Computed values

IrLiS2 (#164) by PET-OMat-S (machine-learned potential) => elastic stiffness constant C44 23.88 GPa, ν_VRH 0.282, longitudinal acoustic velocity (polycrystalline average) 4.336 km/s, speed of sound (shear waves, polycrystal) 2.390 km/s, Debye temperature from elastic constants 314.0 K
PtZn3 (P4/mmm) by HISS => elastic stiffness constant C44 52.16 GPa
PtCo3N (#221) by DFT-PBEsol => elastic stiffness constant C44 100.3 GPa, maximum site-projected spin moment 1.467 μB, ν_VRH 0.309, longitudinal acoustic velocity (polycrystalline average) 5.888 km/s, speed of sound (shear waves, polycrystal) 3.096 km/s, Debye temperature from elastic constants 470.1 K
AlCuIr2 (#225) by HSEsol => elastic stiffness constant C44 160.8 GPa, ν_VRH 0.295, longitudinal acoustic velocity (polycrystalline average) 5.332 km/s, speed of sound (shear waves, polycrystal) 2.873 km/s, Debye temperature from elastic constants 407.6 K
Zn2Ag2SrBa (#164) by PET-OMAD-S (machine-learned potential) => elastic stiffness constant C44 16.24 GPa, ν_VRH 0.303, longitudinal acoustic velocity (polycrystalline average) 3.199 km/s, speed of sound (shear waves, polycrystal) 1.699 km/s, Debye temperature from elastic constants 190.0 K
RbCaAt3 (P63/mmc) by DFT-PBEsol => elastic stiffness constant C44 -4.21 GPa
Mn4CdMgTe6 (#156) by SevenNet-0 (machine-learned potential) (remark: not the ground state) => elastic stiffness constant C44 8.20 GPa, ν_VRH 0.396, longitudinal acoustic velocity (polycrystalline average) 3.171 km/s, speed of sound (shear waves, polycrystal) 1.317 km/s, Debye temperature from elastic constants 137.8 K
Nb2TaMoC2 (#156) by PET-OMAD-S (machine-learned potential) => elastic stiffness constant C44 49.86 GPa, ν_VRH 0.334, longitudinal acoustic velocity (polycrystalline average) 5.696 km/s, speed of sound (shear waves, polycrystal) 2.843 km/s, Debye temperature from elastic constants 400.4 K
InCd2AgSe4 (#121) by DFT-PBEsol => elastic stiffness constant C44 21.40 GPa, ν_VRH 0.371, longitudinal acoustic velocity (polycrystalline average) 3.567 km/s, speed of sound (shear waves, polycrystal) 1.613 km/s, Debye temperature from elastic constants 179.0 K
Ti3TaC2 (R-3m) by MACE-MPA-0 (machine-learned potential) => elastic stiffness constant C44 24.35 GPa, ν_VRH 0.349, longitudinal acoustic velocity (polycrystalline average) 5.678 km/s, speed of sound (shear waves, polycrystal) 2.738 km/s, Debye temperature from elastic constants 386.5 K
Ba2OPo (#129) by PET-MAD-S 1.6 (machine-learned potential) => elastic stiffness constant C44 20.84 GPa, ν_VRH 0.247, longitudinal acoustic velocity (polycrystalline average) 3.353 km/s, speed of sound (shear waves, polycrystal) 1.942 km/s, Debye temperature from elastic constants 200.6 K
GaIr2Mg (#123) by PET-OMat-S (machine-learned potential) => elastic stiffness constant C44 105.3 GPa, ν_VRH 0.279, longitudinal acoustic velocity (polycrystalline average) 4.810 km/s, speed of sound (shear waves, polycrystal) 2.664 km/s, Debye temperature from elastic constants 362.6 K
Pd2Pt2Co (#107) by SevenNet-l3i5 (machine-learned potential) => elastic stiffness constant C44 76.42 GPa, ν_VRH 0.357, longitudinal acoustic velocity (polycrystalline average) 4.242 km/s, speed of sound (shear waves, polycrystal) 2.000 km/s, Debye temperature from elastic constants 273.8 K
Al5P2As2Bi (#160) by optB88-vdW => elastic stiffness constant C44 32.41 GPa, ν_VRH 0.258, longitudinal acoustic velocity (polycrystalline average) 5.420 km/s, speed of sound (shear waves, polycrystal) 3.097 km/s, Debye temperature from elastic constants 354.9 K
Sr2RbO6I (#148) by SevenNet-l3i5 (machine-learned potential) => elastic stiffness constant C44 22.21 GPa, ν_VRH 0.284, longitudinal acoustic velocity (polycrystalline average) 4.327 km/s, speed of sound (shear waves, polycrystal) 2.376 km/s, Debye temperature from elastic constants 305.2 K
Zn2Cs2AsSb (#187) by GAM => elastic stiffness constant C44 9.33 GPa, ν_VRH 0.231, longitudinal acoustic velocity (polycrystalline average) 2.952 km/s, speed of sound (shear waves, polycrystal) 1.746 km/s, Debye temperature from elastic constants 171.9 K
Ni2HfMg (#225) by DFT-HSE06 => elastic stiffness constant C44 64.35 GPa, ν_VRH 0.323, longitudinal acoustic velocity (polycrystalline average) 4.750 km/s, speed of sound (shear waves, polycrystal) 2.431 km/s, Debye temperature from elastic constants 330.5 K
Nb4V2C3 (#164) by PET-OMAD-S (machine-learned potential) (remark: doubtful: the cell is unstable against strain in DFT) => elastic stiffness constant C44 31.43 GPa, ν_VRH 0.377, longitudinal acoustic velocity (polycrystalline average) 6.019 km/s, speed of sound (shear waves, polycrystal) 2.674 km/s, Debye temperature from elastic constants 384.4 K
MgCdZn2Te4 (I-42m) by PET-MAD-S 1.6+D3(BJ) (machine-learned potential) => elastic stiffness constant C44 24.34 GPa, ν_VRH 0.317, longitudinal acoustic velocity (polycrystalline average) 3.594 km/s, speed of sound (shear waves, polycrystal) 1.859 km/s, Debye temperature from elastic constants 197.8 K
Cs6OS2 (#164) by DFT-PBEsol => elastic stiffness constant C44 4.61 GPa, ω_max(Γ) of the simulation cell 241.9 cm⁻¹, ν_VRH 0.338, longitudinal acoustic velocity (polycrystalline average) 2.447 km/s, speed of sound (shear waves, polycrystal) 1.211 km/s, Debye temperature from elastic constants 123.9 K
Mg6IrRh2 (P-3m1) by PET-OMAD-S (machine-learned potential) => elastic stiffness constant C44 35.45 GPa, ν_VRH 0.287, longitudinal acoustic velocity (polycrystalline average) 4.739 km/s, speed of sound (shear waves, polycrystal) 2.590 km/s, Debye temperature from elastic constants 338.1 K
GaPtGe (#216) by DFT-PBEsol => elastic stiffness constant C44 29.72 GPa, ħω_p (directional average) 6.739 eV, product of resistivity and electron mean free path, averaged over directions 10.89 10⁻¹⁶ Ω m², ν_VRH 0.410, longitudinal acoustic velocity (polycrystalline average) 3.937 km/s, speed of sound (shear waves, polycrystal) 1.538 km/s
Mg2TaPt3 (P4/mmm) by MACE-MPA-0 (machine-learned potential) => elastic stiffness constant C44 92.11 GPa, ν_VRH 0.295, longitudinal acoustic velocity (polycrystalline average) 4.181 km/s, speed of sound (shear waves, polycrystal) 2.255 km/s, Debye temperature from elastic constants 297.1 K
Co2CaSiGe (#107) by SevenNet-l3i5 (machine-learned potential) => elastic stiffness constant C44 51.51 GPa, ν_VRH 0.298, longitudinal acoustic velocity (polycrystalline average) 5.448 km/s, speed of sound (shear waves, polycrystal) 2.922 km/s, Debye temperature from elastic constants 388.6 K